Computed values

formula & system & method & remark & result \\
\hline
LaF3(0001) & reaction La(NMe2)* + 2 F* → La vacancy + LaF2(NMe2)(g) at a top La atom (originally bonded to 9 F), 1.33 nm² cell & r2SCAN+rVV10 & not checked against measurements & E$_{des}$ of the etch product 5.99 eV \\
short-circuited ZrN(111)/wz-Al$_{0.67}$Sc$_{0.33}$N(0001)/ZrN(111) heterostructure with each electrode terminated by its N plane & 8 cation planes thick, ordered alloy with zigzag chains of the rarer cation, rock-salt ZrN strained to fit the film, abrupt single-domain model & TASK on r2SCAN+rVV10 geometries & the same calculation in r2SCAN+rVV10 missed its lab check; an electrode reconstructed; includes any change in the interface's bonding & change in the interfacial barrier E$_{C}$ − E$_{F}$ on ferroelectric switching (P away from minus toward the electrode) 0.86 eV \\
second intermediate in the aqueous cleavage of the B-O bond of B(OH)2-OH by H2O2 (keeping its O-O bond) & 3 further explicit waters, etchant at 1 mol/L, associative path; at this point: adduct & ωB97M-V/SMD//B3LYP-D4 & - & WBI(B–O_leaving) 0.53; IAO charge on the central B atom 0.92 e; net atomic charge of the leaving O from IAO population analysis -0.63 e \\
Ru at the Σ13 (431)[$\bar{1}$11] symmetric tilt grain boundary in bcc Mo & substituting on the most open Mo site, one solute atom per 1.01 nm² & r2SCAN & this method missed its lab check & ΔE$_{seg}$ (bulk Mo substitutional reference, negative = exothermic segregation) -0.19 eV \\